Simulation summary

crystal; space group; theory; result
SSe₇Ti₃W; Pm; r²SCAN+rVV10; average DOS within approximately ±0.4 eV of the Fermi level 0.420 states/eV per atom
LaPdRhTi₂; Fmm2; DFT (LDA); average DOS within approximately ±0.4 eV of the Fermi level 0.915 states/eV per atom
CoAl2; Fm-3m; r²SCAN+rVV10; average DOS within approximately ±0.4 eV of the Fermi level 0.577 states/eV per atom
Bi₂K₂Pb; Ibam; rev-vdW-DF2; "average DOS within approximately ±0.4 eV of the Fermi level 0.646 states/eV per atom; maximum phonon frequency at Γ (simulation cell) 124.0 cm⁻¹"